DFT results

FeCoP2 (space group P21/m), 57Fe Mössbauer spectrum by r²SCAN => isomer shift (IS) at the Fe site relative to α-Fe 0.20 mm/s, quadrupole splitting ΔEQ of Fe -0.42 mm/s, Fe-site Vzz -2.33 ×10²¹ V/m², EFG asymmetry parameter η at the Fe site 0.78
CuPd3La2Ge4 (space group P-4m2) by r²SCAN => number of electrons in occupied 3d states per Cu atom 9.7, DOS-weighted average of E − EF over occupied Cu 3d states -3.09 eV, number of electrons in occupied 4s states per Ge atom 1.4, DOS-weighted average of E − EF over occupied Ge 4s states -8.69 eV, number of electrons in occupied 4p states per Ge atom 2.9, DOS-weighted average of E − EF over occupied Ge 4p states -3.01 eV
SnIrLa4 (space group C2/c) by r²SCAN => reflectivity at 450 nm 47 %, reflectivity at 550 nm 52 %, reflectivity at 633 nm 55 %, reflectivity at 650 nm 55 %
Pd6Y2P3 (space group P-62m) by r²SCAN => imaginary part of the interband dielectric function at 0.5 eV 59, imaginary part of the interband dielectric function at 0.75 eV 37, imaginary part of the interband dielectric function at 1 eV 30, imaginary part of the interband dielectric function at 1.25 eV 33, imaginary part of the interband dielectric function at 1.5 eV 24, imaginary part of the interband dielectric function at 2 eV 18